compound & symmetry & system & method & remark & result \\
\hline
AlHBr(a) → AlBr(a) + H(a) on the Al-terminated (110) face of Al3Ti & - & - & harmonic transition-state theory on optB88-vdW//rev-vdW-DF2 & the same calculation in rev-vdW-DF2 missed its lab check on barriers & log10 of the forward rate constant in s⁻¹ at 200 °C 9.8; log10 of the forward rate constant in s⁻¹ at 300 °C 10.4; log10 of the forward rate constant in s⁻¹ at 400 °C 10.9; log10 of the reverse rate constant in s⁻¹ at 300 °C, per site at unit coverages 11.0 \\
gaseous AlH(AsH3) & - & name: (arsine)hydridoaluminium & ωB97M-V without VV10//ωB97X-D3(BJ) & - & dipole moment μ 2.23 D \\
the gas-phase dissociation SiMe(NH2)2⁺ → SiMe(NH2)⁺ + NH2 & - & - & ωB97M-V//ωB97X-D3(BJ) & not checked against measurements & energy of dissociation at 0 K 5.33 eV \\
dissociative electron attachment to gas-phase CrO2F2 yielding CrOF2⁻ + O & - & - & PBE0-D3(BJ)//ωB97X-D3(BJ) & not checked against measurements; the double hybrid and the other functionals disagree & thermochemical onset at 0 K 1.24 eV \\
O2 adsorbed on Ru(0001) precovered with 1.3 chd per nm² & - & 1.59 nm² cell, chd: 1,3-cyclohexadiene & rev-vdW-DF2 & an adsorbed state may be short-lived; the search may have missed a lower arrangement of the layer & d_min(O–Ru), adsorbate O to surface Ru 1.97 Å; r(O–O) within the adsorbate 1.44 Å \\
antipolar orthorhombic (Pbca) HfO2 with Sr on 3.12% of the cation sites and compensating vacancies on 1.56% of the O sites & - & stress-free, one quasi-random Hf31SrO63 cell & LDA & not checked against measurements & minimum pseudocubic lattice parameter 4.954 Å; intermediate edge length of the pseudocubic cell 5.027 Å; pseudocubic long-axis length 5.189 Å \\
the gas-phase reaction V(OEt)4 → VH(OEt)3 + MeCHO & - & - & ωB97M-V//PBE0-D3(BJ) & not checked against measurements & reaction enthalpy at 298 K 189.0 kJ/mol; G(products) − G(reactants) at 298 K and 1 bar 134 kJ/mol; G(products) − G(reactants) at 500 K and 1 bar 95 kJ/mol; G(products) − G(reactants) at 700 K and 1 bar 56 kJ/mol \\
aqueous Si-Ge scission with F⁻ as the etching species (Si(GeH3)3-GeH3 cluster for SiGe) & - & 1 M etchant, 3 more waters treated explicitly, associative channel & LC-ωPBE-D3(BJ)/SMD//B3LYP-D4 & this method missed its lab check; ωB97M-V's barriers for Ge and SiGe are far above those from measured etch rates & activation free energy at 25 °C (largest rise from the reactants or any earlier minimum) 125.3 kJ/mol; lg(k/s⁻¹) per bond from Eyring theory at 25 °C and c(etchant) = 1 mol/L -9.2 \\
ordered Sc0.125Al0.875N & Cm & Cr_Sc defect, ordered alloy & r2SCAN with HSE06 band edges & less sure for a partly filled d or f shell; an unsure finite-size correction; the carriers may be the host's own; a charge may not be stable; the host's gap may be too narrow; this method missed its lab check & (2+/3+) defect level above the top of the valence band 0.44 eV; (2+/3+) defect level below the bottom of the conduction band 4.91 eV \\
amorphous Al2O3 with 7.2 OH/nm² & - & reaction O-H* + SiH3Cl → O-SiH3* + HCl, cell footprint 1.11 nm², gas pressure set to 10 Pa & transition-state theory on ωB97M-V//r2SCAN+rVV10 & r2SCAN+rVV10 missed its lab check on sticking probabilities; a higher saddle may lie on the way; includes a surface proton's move; one patch of a glass that a learned potential made; other bonds change too; the saddle may be that of another motion; the slab has a lower form & kB T² d ln k/dT for the reaction from the adsorbed state at 250 °C 0.64 eV; base-10 logarithm of the unimolecular rate constant from the adsorbed state in s⁻¹ at 250 °C 6.4 \\
amorphous indium gallium zinc oxide with an atomic ratio of In:Ga:Zn = 3:1:2 & - & Zn atom (bonded to 4 O; 3.86 Å from the defect) at an O vacancy holding one H (charge +1; as H on metal; the missing O was bonded to 4 In; nearest metals In at 2.0 Å, In at 2.3 Å, In at 2.4 Å, In at 2.4 Å and In at 3.4 Å) & r2SCAN & such values missed their lab check; a learned potential made the glass; the structure isn't a minimum in HSE06; includes a lasting rearrangement of the glass & ⁶⁷Zn NQCC (C_Q) -26.3 MHz; EFG tensor asymmetry 0.38 \\
bixbyite indium(III) oxide & Ia-3 & Al_In-C_O, charge +4, C1 symmetry, local vibrational mode: the 6th highest of 7 found about its light atoms, mostly of atoms other than the defect's C and Al & r2SCAN & further local modes may be missing & fractional contribution to the mode's kinetic energy from the larger contributor of 2 oxygen atoms 1.77 Å from the defect's aluminum 0.35; fraction of the mode's kinetic energy on an O atom 1.77 Å from the defect's Al (smaller fraction of 2 such atoms) 0.34; kinetic energy fraction of the mode localized on an O atom near the defect 0.10; proportion of the vibrational mode's kinetic energy localised on the aluminum of the defect 0.09 \\
reaction Ni(Me-amd)* + O* → Ni(CH3NC(CH3)NCH2)* + OH* on Ni(111) & - & Me-amd: N,N'-dimethylacetamidinate & rev-vdW-DF2 & this method missed its lab check & activation energy relative to the separately adsorbed reactants 1.20 eV \\
free-standing wurtzite (P6_3mc) GaN(11-20) slab with 3 cation layers & - & adsorbate-free & HSE06 on r2SCAN+rVV10 geometries & this method missed its lab check; the k-mesh can miss a band edge & bulk-referenced ionization potential (average of the two surfaces) 6.24 eV \\
wurtzite ZnO with 16.7% Li and 16.7% In on the cation sublattice & - & zero stress, one Zn32Li8In8O48 special quasirandom structure (SQS) & r2SCAN+rVV10 & - & ECN(O) 3.9; mean bond distance of O to its bonded neighbours 1.986 Å \\
the second transition state in the aqueous oxidation of the Si-Si bond of Si(SiH3)2(OH)-SiH3 (a cluster model of silicon) by peracetic acid & - & 3 further explicit waters, etchant at 1 mol/L, multistep oxidation; at this point: Si-O forms, Si-Si breaks and O-O breaks & ωB97M-V/SMD//B3LYP-D4 & - & Si-Si Wiberg bond order (bond to the leaving group) 0.79; IAO charge on the central Si atom 0.74 e; leaving Si atom charge (IAO) 0.32 e \\